According to SevenNet-l3i5 (machine-learned potential), WLiKCl6 (#216) has an energy of formation of -1.23 eV per atom.
According to LDA, SbCrO3 (P4mm) (remark: doubtful: it includes the strain energy of another functional's geometry) has an energy of formation of -1.62 eV per atom.
According to RPBE, ordered Re3Sn0.5Ge0.5C (#123) (remark: doubtful: it includes the strain energy of another functional's geometry) has an energy of formation of 0.53 eV per atom.
At the PBE level, cubic perovskite lead metastannate (#221) shows an energy of formation of -1.39 eV per atom.
At the r2SCAN level, SnGaTe2 (#123) shows an energy of formation of -0.19 eV per atom.
At the SCAN level, HfGeSi2O8 (#47) (remark: doubtful: it includes the strain energy of another functional's geometry) shows an energy of formation of -2.72 eV per atom.
At the optB88-vdW level, WTiTe8 (#89) shows an energy of formation of -0.13 eV per atom.
At the PBE+D3(BJ) level, NbScS2Se2 (#156) shows an energy of formation of -1.08 eV per atom.
At the LDA level, Hf2CrN3 (C2/m) (C2/m order) (remark: doubtful: it includes the strain energy of another functional's geometry) shows an energy of formation of -1.61 eV per atom.
At the PBEsol level, BiInCo4 (#187) shows an energy of formation of 0.38 eV per atom.
At the PBEsol level, In4PBiSb2 (#25) shows an energy of formation of -0.03 eV per atom.
According to r2SCAN, In4Ga3As7 (R3m) has an energy of formation of -0.39 eV per atom.